First-principles data

* Si2 Ti1 (space group Fddd), Mn hopping between interstitial positions, a is the shortest and c the longest lattice vector: DFT-r2SCAN (remark: not checked against measurements) migration barrier (in all three dimensions) 0.60 eV, solution energy at the highest saddle (against bulk Mn) 2.99 eV
* diffusion of the Al interstitial or interstitialcy along the Σ5 (310)[001] symmetric tilt grain boundary in diamond-cubic Si, with charge +1: DFT-HSE06 (remark: not checked against measurements; no finite-size charge correction; not relaxed in its magnetic state) migration barrier (along [1-30]) 0.95 eV, migration barrier in the easiest direction minus the bulk's -0.72 eV
* the Mo vacancy on bcc Mo(321), ideal cut: DFT-PBEsol (remark: the same calculation in r2SCAN missed its lab check on pure metals' adatoms) migration barrier (along [-111]) 1.06 eV, activation energy of diffusion, formation plus migration (along [-111]) 1.63 eV